Task: estimate the r²SCAN result for tetragonal (P42/nmc) HfO2 co-doped with Al on 6.25% and Si on 3.12% of the cation sites, with compensating vacancies on 1.56% of the O sites (σ = 0, single SQS configuration, Hf29Al2SiO63) (remark: not checked against measurements; the tetragonal cell is distorted, and is tetragonal only on average).
Answer: mean optical permittivity 4.54

Q: What does ωB97M-V/SMD//B3LYP-D4 give for the second transition state in the aqueous cleavage of the Si-O bond of Si(OSiH3)2(OCH3)-OSiH3 (a cluster model of SiO2) by acid hydrolysis with H3O⁺ (3 further explicit waters, etchant at 1 mol/L, associative path; at this point: Si-O breaks)?
A: The Si-O Wiberg bond order (bond to the leaving group) is 0.18, the intrinsic atomic orbital charge on the central Si is 1.92 e and the intrinsic atomic orbital charge on the leaving O is -0.86 e.

Task: estimate the ωB97X-D3(BJ) result for gaseous Si(iPr)Cl3⁺ (doublet, cation of: trichloro(isopropyl)silane).
Answer: zero-point energy 2.660 eV

Q: What does ωB97M-V/SMD//B3LYP-D4 give for the first transition state in the aqueous cleavage of the B-O bond of B(OH)2-OSi(OH)3 (a cluster model of borosilicate glass) by H2PO4⁻ (3 further explicit waters, etchant at 1 mol/L, associative path; at this point: B-O forms)?
A: The B-O Wiberg bond order (bond to the leaving group) is 0.89, the intrinsic atomic orbital charge on the central B is 0.90 e, the intrinsic atomic orbital charge on the leaving O is -0.89 e and the B-O Wiberg bond order (forming bond) is 0.29.

Q: What does LDA give for wurtzite GaN with 33.3% Sc on the cation sublattice ((0001) film, -2% biaxial strain, one Ga32Sc16N48 SQS, single-domain) (remark: not checked against measurements)?
A: The elastic constant C11 is 304 GPa, the elastic constant C12 is 162 GPa, the elastic constant C13 is 138 GPa, the elastic constant C33 is 285 GPa and the elastic constant C44 is 64 GPa.

Q: What does collision-limit rate theory on r2SCAN-D4//ωB97X-D3(BJ) give for the gas-phase oxidative addition CoCp(CO) + HCl → CoHCpCl(CO) (remark: the same calculation in ωB97M-V missed its lab check on rates; no saddle was found, and the real rate may be far lower; a species has a lower, rearranged form; one step's saddle wasn't found in DFT; needs a change of spin, so may be far slower; may be far slower at low pressure)?
A: The log10 of an upper bound on the rate constant in cm³ molecule⁻¹ s⁻¹ (100 °C, singlet path, high-pressure limit) is -9.4, the log10 of an upper bound on the rate constant in cm³ molecule⁻¹ s⁻¹ (200 °C, singlet path, high-pressure limit) is -9.3, the log10 of an upper bound on the rate constant in cm³ molecule⁻¹ s⁻¹ (300 °C, singlet path, high-pressure limit) is -9.3 and the log10 of an upper bound on the rate constant in cm³ molecule⁻¹ s⁻¹ (400 °C, singlet path, high-pressure limit) is -9.3.

Task: estimate the PW6B95-D3(BJ)//ωB97X-D3(BJ) result for the gas-phase reaction MoOCl4 + SiCl(OSiH3)3 → Mo(OSi(OSiH3)3)Cl5 (second reactant: a molecular model of a chloride; surface modeled: silica) (remark: not checked against measurements).
Answer: activation enthalpy at 298 K (from separated reactants, singlet path) 93.5 kJ/mol

Q: What does PBEsol + Landauer transport give for the bcc W(110) / Pd3Si-terminated Fe2P-type Pd2Si(0001) junction (stack given from the bottom upwards, 21:4 matched surface cells, coherency strain up to 1.9%, azimuthal misorientation 14° between successive crystals' close-packed rows) (remark: the same calculation in r2SCAN missed its lab check on sharp joins of pure metals; an idealized interface; may not be converged)?
A: The specific resistance is 3.06 fΩ m², the mean electron reflection probability (incident from the lower W) is 76.0 %, the mean electron reflection probability (incident from the upper Pd2Si) is 55.3 % and the Landauer conductance per area is 0.2144 ×10¹⁵ S/m².

Task: estimate the ωB97M-V/SMD//B3LYP-D4 result for Ge–Si scission by HF2⁻(aq) in SiGe underneath its native oxide (cluster model: Ge(OSiH3)2(SiH3)-SiH3) (microsolvated by 3 extra waters, 1 mol/L etchant, associative route) (remark: this method missed its lab check; no saddle was found, so a constrained structure stands in for it).
Answer: electronic energy of the first transition state relative to the separated reactants (Ge-F forms) -17.1 kJ/mol, electronic energy of the second transition state relative to the separated reactants (Ge-Si breaks) 81.6 kJ/mol and electronic energy of the third transition state relative to the separated reactants (Ge-F forms and 2 H transfers) 75.1 kJ/mol

Q: What does ωB97M-V//ωB97X-D3(BJ) give for the gas-phase dissociation SiPhF2⁺ → SiF2 + Ph⁺ (remark: not checked against measurements)?
A: The dissociation energy at 0 K is 3.14 eV.

Task: estimate the ωB97M-V//ωB97X-D3(BJ) result for the gas-phase dissociation C2HF3⁻ → CHF=CF + F⁻ (parent molecule: trifluoroethylene) (remark: not checked against measurements; the ion is at best metastable).
Answer: dissociation energy at 0 K 1.61 eV

Q: What does r2SCAN+rVV10//rev-vdW-DF2 give for OH_ads → H_ads + O_ads on the (111) surface of molybdenum (remark: the same calculation in rev-vdW-DF2 missed its lab check)?
A: The activation barrier from the adsorbed reactant is 0.98 eV.

Task: estimate the r2SCAN on HSE06 geometries result for N_O in sinoite (disilicon dinitride oxide) (charge 0, spin 1/2, about Cs symmetry, nucleus: Si with 1 O at 1.62 Å and 3 N at 1.72 Å, 4.17 Å from the atom with the most spin, mean of 2 alike).
Answer: net spin on the atom (in its Voronoi cell) 0.003 electrons

Q: What does r²SCAN give for an O atom (bonded to 1 In, 2 Ga and 1 Zn; 3.78 Å from the defect) at an O vacancy holding two H (charge 0; as two H on metals; the missing O was bonded to 2 In and 1 Zn; nearest metals In at 2.0 Å, Zn at 2.3 Å, In at 2.4 Å, Ga at 2.8 Å and Ga at 3.4 Å) in a-In–Ga–Zn–O with cation ratio In:Ga:Zn = 3:2:1 (remark: such values missed their lab check; a learned potential made the glass)?
A: The quadrupole coupling C_Q of ¹⁷O is 3.44 MHz and the field-gradient asymmetry η is 0.61.

Q: What does r2SCAN on HSE06 geometries give for Cu on Zn's site in wurtzite ZnO in P63mc (charge +1, spin 1, about C1 symmetry, nucleus: Cu with 4 O at 1.88 to 1.91 Å, part of the defect and with the most spin) (remark: transition-metal guests' couplings missed their lab check; the orbital term is left out, and may be large)?
A: The axial ⁶³Cu hyperfine coupling b (A∥ = a + 2b) is -35.1 MHz.

Q: What does RPBE-D3//r2SCAN+rVV10 give for dichloro(tetramethylethylenediamine)cobalt adsorbed on hydroxylated α-Al2O3(0001), with 15.3 bridging OH per nm² (molecular adsorption, coverage 0.73 nm⁻²) (remark: not checked against measurements)?
A: The adsorption energy (negative if bound) is -1.08 eV.